Simulation summary

r2SCAN run on amorphous In-Zn oxide (In:Zn = 2:1), Zn atom (neighbours O at 1.94, 1.95, 2.02 and 2.05 Å; H at 1.85 Å; nearest metal Zn at 2.75 Å; 1.85 Å from the defect) at interstitial H (charge 0; as H on metal; nearest metals Zn at 1.8 Å, Zn at 1.9 Å, Zn at 2.4 Å, In at 2.6 Å and In at 2.9 Å) (remark: a learned potential made the glass; the structure isn't a minimum in HSE06; this form is never the stable one in HSE06) finished: atomic s spin population ρ_s in the PAW sphere = -0.011 electrons, p component of the local spin magnetization in the PAW sphere = -0.004 electrons, spin-up minus spin-down d occupation in the atom's PAW sphere = 0.055 electrons
HSE06 on r²SCAN geometries run on amorphous Ga2O3, Ga atom (neighbours O at 1.84, 1.86 and 1.91 Å; nearest metal Ga at 3.00 Å; 1.6 Å from the defect) with the most spin in its sphere at an O vacancy (charge +1; the missing O was bonded to 3 Ga; nearest metals Ga at 1.6 Å, Ga at 1.9 Å, Ga at 2.3 Å, Ga at 3.0 Å and Ga at 3.7 Å) (remark: a learned potential made the glass; this form is never the stable one in HSE06) finished: atomic s spin population ρ_s in the PAW sphere = 0.109 electrons, p component of the local spin magnetization in the PAW sphere = 0.123 electrons, spin-up minus spin-down d occupation in the atom's PAW sphere = 0.010 electrons
HSE06 on r²SCAN geometries run on amorphous InGaZnO4, H atom (no metal; nearest O at 1.99 and 2.55 Å; H at 0.774 Å) at an O vacancy holding two H (charge +1; as H2; the missing O was bonded to 2 In and 1 Ga; nearest metals In at 2.1 Å, Ga at 2.3 Å, In at 3.0 Å, Ga at 3.7 Å and Ga at 3.8 Å) (remark: a learned potential made the glass; it may ionize in a larger cell; this form is never the stable one in HSE06) finished: atomic s spin population ρ_s in the PAW sphere = 0.024 electrons
r2SCAN run on indium gallium oxide (amorphous, 1 In per 2 Ga), In atom (neighbours O at 2.04, 2.13, 2.13, 2.15 and 2.16 Å; nearest metal Ga at 3.01 Å; 4.63 Å from the defect) at an O vacancy (charge +1; the missing O was bonded to 3 Ga; nearest metals Ga at 1.8 Å, Ga at 2.0 Å, Ga at 2.2 Å, In at 3.3 Å and Ga at 3.4 Å) (remark: a learned potential made the glass; this form is never the stable one in HSE06) finished: atomic s spin population ρ_s in the PAW sphere = 0.003 electrons, p component of the local spin magnetization in the PAW sphere = 0.002 electrons, spin-up minus spin-down d occupation in the atom's PAW sphere = 0.001 electrons
LAK on r²SCAN geometries run on a-In–Ga–Zn–O with cation ratio In:Ga:Zn = 1:2:1, O atom (neighbours Ga at 1.91 Å (which has 4 O), Ga at 1.95 Å (4 O), In at 2.23 Å (5 O), In at 2.30 Å (4 O); 2.88 Å from the defect) at an O vacancy (charge +1; the missing O was bonded to 3 In and 1 Ga; nearest metals In at 2.4 Å, In at 2.4 Å, In at 2.6 Å, Ga at 2.9 Å and Zn at 3.1 Å) (remark: a learned potential made the glass; it may ionize in a larger cell; this form is never the stable one in HSE06) finished: atomic s spin population ρ_s in the PAW sphere = 0.014 electrons, p component of the local spin magnetization in the PAW sphere = 0.066 electrons
LAK on r²SCAN geometries run on a-In–Ga–Zn–O with cation ratio In:Ga:Zn = 4:1:1, H atom (neighbours Zn at 1.74 Å (which has 4 O), In at 2.08 Å (5 O), In at 2.09 Å (5 O); nearest O at 2.58 and 2.72 Å) at an O vacancy holding one H (charge 0; as H on metal; the missing O was bonded to 3 In and 1 Zn; nearest metals Zn at 1.6 Å, In at 2.1 Å, In at 2.2 Å, In at 3.6 Å and In at 3.6 Å) (remark: a learned potential made the glass; this form is never the stable one in HSE06) finished: atomic s spin population ρ_s in the PAW sphere = 0.002 electrons
LAK on r²SCAN geometries run on gallium zinc oxide (amorphous, 5 Ga per 1 Zn), Ga atom (neighbours O at 1.80, 1.83, 1.88 and 1.90 Å; nearest metal Ga at 3.06 Å; 4.47 Å from the defect) at an O vacancy (charge +1; the missing O was bonded to 3 Ga; nearest metals Ga at 1.7 Å, Ga at 1.7 Å, Ga at 1.9 Å, Ga at 3.2 Å and Zn at 3.3 Å) (remark: a learned potential made the glass; this form is never the stable one in HSE06) finished: atomic s spin population ρ_s in the PAW sphere = 0.009 electrons, p component of the local spin magnetization in the PAW sphere = 0.010 electrons, spin-up minus spin-down d occupation in the atom's PAW sphere = 0.002 electrons
r2SCAN run on amorphous form of In₂O₃, In atom (neighbours O at 2.06, 2.08, 2.11 and 2.16 Å; nearest metal In at 3.32 Å; 4.98 Å from the defect) at an O vacancy (charge +1; the missing O was bonded to 4 In; nearest metals In at 2.0 Å, In at 2.2 Å, In at 2.3 Å, In at 2.7 Å and In at 3.4 Å) (remark: a learned potential made the glass; it may ionize in a larger cell; this form is never the stable one in HSE06) finished: atomic s spin population ρ_s in the PAW sphere = 0.005 electrons, p component of the local spin magnetization in the PAW sphere = 0.002 electrons, spin-up minus spin-down d occupation in the atom's PAW sphere = 0.000 electrons
HSE06 on r²SCAN geometries run on indium zinc oxide (amorphous, 1 In per 1 Zn), In atom (neighbours O at 2.10, 2.16, 2.17, 2.20, 2.25 and 2.39 Å; nearest metal In at 3.01 Å; 2.65 Å from the defect) at interstitial H (charge 0; as H on metal; nearest metals Zn at 1.7 Å, In at 2.2 Å, Zn at 2.3 Å, In at 2.6 Å and Zn at 2.9 Å) (remark: a learned potential made the glass; the structure isn't a minimum in HSE06; this form is never the stable one in HSE06) finished: atomic s spin population ρ_s in the PAW sphere = -0.003 electrons, p component of the local spin magnetization in the PAW sphere = -0.003 electrons, spin-up minus spin-down d occupation in the atom's PAW sphere = 0.000 electrons
r2SCAN run on indium zinc oxide (amorphous, 1 In per 2 Zn), O atom (neighbours Zn at 1.94 Å (which has 5 O), In at 2.06 Å (5 O), In at 2.17 Å (4 O), Zn at 2.29 Å (5 O); 3.17 Å from the defect) at an O vacancy (charge +1; the missing O was bonded to 2 In and 2 Zn; nearest metals In at 1.7 Å, Zn at 2.2 Å, Zn at 2.5 Å, In at 2.6 Å and Zn at 2.9 Å) (remark: a learned potential made the glass; it may ionize in a larger cell; this form is never the stable one in HSE06) finished: atomic s spin population ρ_s in the PAW sphere = 0.005 electrons, p component of the local spin magnetization in the PAW sphere = 0.080 electrons
LAK on r²SCAN geometries run on amorphous In-Ga oxide (In:Ga = 1:1), In atom (neighbours O at 2.11, 2.12, 2.14, 2.15 and 2.28 Å; nearest metal Ga at 3.15 Å; 4.41 Å from the defect) at an O vacancy (charge +1; the missing O was bonded to 1 In and 2 Ga; nearest metals Ga at 1.9 Å, Ga at 2.0 Å, In at 2.5 Å, In at 2.9 Å and Ga at 3.2 Å) (remark: a learned potential made the glass; it may ionize in a larger cell; this form is never the stable one in HSE06) finished: atomic s spin population ρ_s in the PAW sphere = 0.004 electrons, p component of the local spin magnetization in the PAW sphere = 0.002 electrons, spin-up minus spin-down d occupation in the atom's PAW sphere = 0.001 electrons
r2SCAN run on a-In–Ga–Zn–O with cation ratio In:Ga:Zn = 1:3:6, In atom (neighbours O at 2.09, 2.10, 2.11, 2.24, 2.30 and 2.31 Å; nearest metal Zn at 2.98 Å; 4.73 Å from the defect) at an O vacancy (charge +1; the missing O was bonded to 4 Zn; nearest metals Zn at 1.8 Å, Zn at 2.1 Å, Zn at 2.7 Å, Zn at 2.8 Å and Ga at 3.5 Å) (remark: a learned potential made the glass; this form is never the stable one in HSE06) finished: atomic s spin population ρ_s in the PAW sphere = 0.002 electrons, p component of the local spin magnetization in the PAW sphere = 0.000 electrons, spin-up minus spin-down d occupation in the atom's PAW sphere = 0.000 electrons
HSE06 on r²SCAN geometries run on a-In–Ga–Zn–O with cation ratio In:Ga:Zn = 1:1:2, In atom (neighbours O at 2.03, 2.09, 2.13 and 2.19 Å; nearest metal In at 3.05 Å; 2.3 Å from the defect) at an O vacancy (charge +1; the missing O was bonded to 2 In and 2 Zn; nearest metals Zn at 2.0 Å, In at 2.1 Å, In at 2.3 Å, Zn at 2.4 Å and In at 3.2 Å) (remark: a learned potential made the glass; this form is never the stable one in HSE06) finished: atomic s spin population ρ_s in the PAW sphere = 0.017 electrons, p component of the local spin magnetization in the PAW sphere = 0.008 electrons, spin-up minus spin-down d occupation in the atom's PAW sphere = 0.004 electrons
HSE06 on r²SCAN geometries run on indium gallium oxide (amorphous, 3 In per 1 Ga), O atom (neighbours Ga at 1.92 Å (which has 4 O), Ga at 1.92 Å (3 O), In at 2.39 Å (7 O), In at 2.44 Å (6 O); 3.07 Å from the defect) at an O vacancy (charge +1; the missing O was bonded to 2 In and 1 Ga; nearest metals Ga at 1.8 Å, In at 2.5 Å, In at 2.6 Å, Ga at 2.9 Å and In at 3.6 Å) (remark: a learned potential made the glass; it may ionize in a larger cell; this form is never the stable one in HSE06) finished: atomic s spin population ρ_s in the PAW sphere = 0.005 electrons, p component of the local spin magnetization in the PAW sphere = 0.049 electrons
HSE06 on r²SCAN geometries run on amorphous In-Ga-Zn oxide (In:Ga:Zn = 2:3:1), In atom (neighbours O at 2.12, 2.13, 2.15, 2.21 and 2.24 Å; nearest metal Ga at 3.05 Å; 2.33 Å from the defect) at an O vacancy (charge +1; the missing O was bonded to 2 In and 2 Ga; nearest metals Ga at 1.9 Å, In at 2.3 Å, Ga at 2.5 Å, In at 2.8 Å and In at 3.6 Å) (remark: a learned potential made the glass; it may ionize in a larger cell; this form is never the stable one in HSE06) finished: atomic s spin population ρ_s in the PAW sphere = 0.012 electrons, p component of the local spin magnetization in the PAW sphere = 0.009 electrons, spin-up minus spin-down d occupation in the atom's PAW sphere = 0.005 electrons
HSE06 on r²SCAN geometries run on gallium zinc oxide (amorphous, 1 Ga per 1 Zn), Ga atom (neighbours O at 1.84, 1.84, 1.84 and 1.86 Å; nearest metal Zn at 3.08 Å; 4.78 Å from the defect) at an O vacancy holding two H (charge +1; as H2; the missing O was bonded to 2 Ga and 2 Zn; nearest metals Ga at 1.9 Å, Zn at 2.4 Å, Zn at 3.0 Å, Zn at 3.0 Å and Ga at 3.1 Å) (remark: a learned potential made the glass; this form is never the stable one in HSE06) finished: atomic s spin population ρ_s in the PAW sphere = 0.013 electrons, p component of the local spin magnetization in the PAW sphere = 0.010 electrons, spin-up minus spin-down d occupation in the atom's PAW sphere = 0.001 electrons
LAK on r²SCAN geometries run on gallium zinc oxide (amorphous, 1 Ga per 2 Zn), Zn atom (neighbours O at 1.92, 1.92, 2.02 and 2.32 Å; nearest metal Ga at 2.87 Å; 2.09 Å from the defect) at an O vacancy (charge +1; the missing O was bonded to 4 Zn; nearest metals Zn at 1.7 Å, Zn at 2.1 Å, Zn at 2.1 Å, Zn at 2.6 Å and Zn at 3.2 Å) (remark: a learned potential made the glass; this form is never the stable one in HSE06) finished: atomic s spin population ρ_s in the PAW sphere = 0.001 electrons, p component of the local spin magnetization in the PAW sphere = 0.008 electrons, spin-up minus spin-down d occupation in the atom's PAW sphere = 0.018 electrons
r2SCAN run on a-In–Ga–Zn–O with cation ratio In:Ga:Zn = 3:1:2, O atom (neighbours Zn at 2.00 Å (which has 4 O), Zn at 2.05 Å (4 O), In at 2.14 Å (5 O), In at 2.29 Å (4 O); 2.5 Å from the defect) at an O vacancy (charge +1; the missing O was bonded to 3 In and 1 Ga; nearest metals In at 2.0 Å, In at 2.2 Å, In at 2.3 Å, Ga at 2.9 Å and Zn at 3.2 Å) (remark: a learned potential made the glass; this form is never the stable one in HSE06) finished: atomic s spin population ρ_s in the PAW sphere = 0.009 electrons, p component of the local spin magnetization in the PAW sphere = 0.089 electrons
HSE06 on r²SCAN geometries run on amorphous Ga-Zn oxide (Ga:Zn = 2:1), Zn atom (neighbours O at 1.85, 1.89 and 1.91 Å; nearest metal Ga at 2.89 Å; 4.3 Å from the defect) at an O vacancy (charge +1; the missing O was bonded to 3 Ga; nearest metals Ga at 1.9 Å, Ga at 2.1 Å, Ga at 2.4 Å, Ga at 2.8 Å and Zn at 3.1 Å) (remark: a learned potential made the glass; this form is never the stable one in HSE06) finished: atomic s spin population ρ_s in the PAW sphere = 0.004 electrons, p component of the local spin magnetization in the PAW sphere = 0.002 electrons, spin-up minus spin-down d occupation in the atom's PAW sphere = 0.000 electrons
LAK on r²SCAN geometries run on amorphous In-Ga-Zn oxide (In:Ga:Zn = 4:2:3), In atom (neighbours O at 2.03, 2.08, 2.09 and 2.54 Å; nearest metal Ga at 3.05 Å; 1.94 Å from the defect) with the most spin in its sphere at an O vacancy (charge +1; the missing O was bonded to 2 In and 2 Zn; nearest metals In at 1.9 Å, Zn at 2.2 Å, In at 2.3 Å, Zn at 2.6 Å and In at 3.4 Å) (remark: a learned potential made the glass; this form is never the stable one in HSE06) finished: atomic s spin population ρ_s in the PAW sphere = 0.086 electrons, p component of the local spin magnetization in the PAW sphere = 0.080 electrons, spin-up minus spin-down d occupation in the atom's PAW sphere = 0.003 electrons
LAK on r²SCAN geometries run on a-In–Ga–Zn–O with cation ratio In:Ga:Zn = 1:3:2, Zn atom (neighbours O at 1.89, 1.90, 1.97 and 2.08 Å; nearest metal Ga at 2.80 Å; 2.67 Å from the defect) at interstitial H (charge 0; as H on metal; nearest metals Zn at 1.9 Å, Zn at 2.5 Å, Ga at 2.5 Å, Zn at 2.7 Å and Ga at 3.0 Å) (remark: a learned potential made the glass; the structure isn't a minimum in HSE06; this form is never the stable one in HSE06) finished: atomic s spin population ρ_s in the PAW sphere = -0.002 electrons, p component of the local spin magnetization in the PAW sphere = -0.002 electrons, spin-up minus spin-down d occupation in the atom's PAW sphere = 0.004 electrons
r2SCAN run on a-In–Ga–Zn–O with cation ratio In:Ga:Zn = 2:1:1, In atom (neighbours O at 2.05, 2.05, 2.10, 2.17 and 2.35 Å; nearest metal In at 3.29 Å; 4.83 Å from the defect) at an O vacancy (charge +1; the missing O was bonded to 3 In and 1 Ga; nearest metals In at 1.9 Å, Ga at 2.2 Å, In at 2.7 Å, In at 3.4 Å and In at 3.6 Å) (remark: a learned potential made the glass; this form is never the stable one in HSE06) finished: atomic s spin population ρ_s in the PAW sphere = 0.005 electrons, p component of the local spin magnetization in the PAW sphere = 0.004 electrons, spin-up minus spin-down d occupation in the atom's PAW sphere = 0.001 electrons
r2SCAN run on indium zinc oxide (amorphous, 5 In per 1 Zn), In atom (neighbours O at 2.08, 2.16, 2.18, 2.19 and 2.33 Å; nearest metal Zn at 3.12 Å; 2.14 Å from the defect) at an O vacancy (charge +1; the missing O was bonded to 3 In; nearest metals In at 1.9 Å, In at 2.0 Å, In at 2.1 Å, In at 3.5 Å and In at 3.8 Å) (remark: a learned potential made the glass; it may ionize in a larger cell; this form is never the stable one in HSE06) finished: atomic s spin population ρ_s in the PAW sphere = 0.018 electrons, p component of the local spin magnetization in the PAW sphere = 0.011 electrons, spin-up minus spin-down d occupation in the atom's PAW sphere = 0.005 electrons
r2SCAN run on indium gallium oxide (amorphous, 1 In per 5 Ga), In atom (neighbours O at 2.05, 2.14, 2.14, 2.15, 2.44 and 2.54 Å; nearest metal Ga at 2.94 Å; 4.66 Å from the defect) at an O vacancy (charge +1; the missing O was bonded to 3 Ga; nearest metals Ga at 1.8 Å, Ga at 2.2 Å, Ga at 2.2 Å, Ga at 2.7 Å and Ga at 3.4 Å) (remark: a learned potential made the glass; this form is never the stable one in HSE06) finished: atomic s spin population ρ_s in the PAW sphere = 0.005 electrons, p component of the local spin magnetization in the PAW sphere = 0.003 electrons, spin-up minus spin-down d occupation in the atom's PAW sphere = 0.002 electrons
r2SCAN run on a-In–Ga–Zn–O with cation ratio In:Ga:Zn = 5:1:6, Zn atom (neighbours O at 1.95, 1.98 and 2.08 Å; nearest metal Zn at 2.77 Å; 1.77 Å from the defect) with the most spin in its sphere at an O vacancy (charge +1; the missing O was bonded to 1 In, 1 Ga and 2 Zn; nearest metals Zn at 1.8 Å, Zn at 1.8 Å, In at 2.6 Å, Ga at 2.9 Å and Zn at 3.5 Å) (remark: a learned potential made the glass; it may ionize in a larger cell; this form is never the stable one in HSE06) finished: atomic s spin population ρ_s in the PAW sphere = 0.056 electrons, p component of the local spin magnetization in the PAW sphere = 0.048 electrons, spin-up minus spin-down d occupation in the atom's PAW sphere = 0.006 electrons
r2SCAN run on gallium zinc oxide (amorphous, 1 Ga per 5 Zn), Zn atom (neighbours O at 1.95, 1.98 and 2.04 Å; H at 1.69 Å; nearest metal Zn at 2.74 Å; 1.69 Å from the defect) at interstitial H (charge 0; as H on metal; nearest metals Zn at 1.7 Å, Zn at 1.7 Å, Ga at 2.9 Å, Zn at 3.0 Å and Zn at 3.1 Å) (remark: a learned potential made the glass; the structure isn't a minimum in HSE06; this form is never the stable one in HSE06) finished: atomic s spin population ρ_s in the PAW sphere = 0.002 electrons, p component of the local spin magnetization in the PAW sphere = 0.020 electrons, spin-up minus spin-down d occupation in the atom's PAW sphere = 0.028 electrons
r2SCAN run on a-In–Ga–Zn–O with cation ratio In:Ga:Zn = 2:1:3, H atom (neighbours Zn at 1.62 Å (which has 3 O), Zn at 1.71 Å (3 O); nearest O at 2.58 and 2.71 Å) at an O vacancy holding one H (charge 0; as H on metal; the missing O was bonded to 2 In and 2 Zn; nearest metals Zn at 1.9 Å, In at 2.0 Å, Zn at 2.0 Å, In at 2.5 Å and In at 3.5 Å) (remark: a learned potential made the glass; it may ionize in a larger cell; this form is never the stable one in HSE06) finished: atomic s spin population ρ_s in the PAW sphere = 0.018 electrons
HSE06 on r²SCAN geometries run on a-In–Ga–Zn–O with cation ratio In:Ga:Zn = 5:1:3, In atom (neighbours O at 2.01, 2.11, 2.15, 2.20 and 2.28 Å; nearest metal In at 3.30 Å; 4.87 Å from the defect) at an O vacancy (charge +1; the missing O was bonded to 2 In, 1 Ga and 1 Zn; nearest metals In at 2.1 Å, Zn at 2.3 Å, In at 2.6 Å, In at 3.2 Å and Ga at 3.2 Å) (remark: a learned potential made the glass; it may ionize in a larger cell; this form is never the stable one in HSE06) finished: atomic s spin population ρ_s in the PAW sphere = 0.003 electrons, p component of the local spin magnetization in the PAW sphere = 0.001 electrons, spin-up minus spin-down d occupation in the atom's PAW sphere = 0.001 electrons
r2SCAN run on amorphous In-Zn oxide (In:Zn = 1:3), O atom (neighbours Zn at 1.92 Å (which has 3 O), Zn at 1.93 Å (4 O), Zn at 2.01 Å (4 O), In at 2.13 Å (6 O); 2.42 Å from the defect) with the most spin in its sphere at interstitial H (charge 0; as H on metal; nearest metals Zn at 1.6 Å, Zn at 1.7 Å, Zn at 2.8 Å, In at 2.9 Å and Zn at 3.4 Å) (remark: a learned potential made the glass; the structure isn't a minimum in HSE06; this form is never the stable one in HSE06) finished: atomic s spin population ρ_s in the PAW sphere = 0.004 electrons, p component of the local spin magnetization in the PAW sphere = 0.142 electrons
r2SCAN run on a-In–Ga–Zn–O with cation ratio In:Ga:Zn = 10:1:1, In atom (neighbours O at 2.09, 2.10, 2.13, 2.26 and 2.27 Å; nearest metal In at 3.23 Å; 2.27 Å from the defect) at an O vacancy (charge +1; the missing O was bonded to 3 In; nearest metals In at 2.0 Å, In at 2.2 Å, In at 2.3 Å, In at 3.1 Å and In at 3.6 Å) (remark: a learned potential made the glass; it may ionize in a larger cell; this form is never the stable one in HSE06) finished: atomic s spin population ρ_s in the PAW sphere = 0.010 electrons, p component of the local spin magnetization in the PAW sphere = 0.009 electrons, spin-up minus spin-down d occupation in the atom's PAW sphere = 0.003 electrons
LAK on r²SCAN geometries run on indium zinc oxide (amorphous, 1 In per 5 Zn), In atom (neighbours O at 2.16, 2.16, 2.19, 2.22, 2.24 and 2.31 Å; nearest metal Zn at 3.06 Å; 3.88 Å from the defect) at interstitial H (charge 0; as H on metal; nearest metals Zn at 1.7 Å, Zn at 1.7 Å, In at 2.8 Å, Zn at 3.0 Å and In at 3.0 Å) (remark: a learned potential made the glass; the structure isn't a minimum in HSE06; this form is never the stable one in HSE06) finished: atomic s spin population ρ_s in the PAW sphere = -0.002 electrons, p component of the local spin magnetization in the PAW sphere = -0.002 electrons, spin-up minus spin-down d occupation in the atom's PAW sphere = 0.000 electrons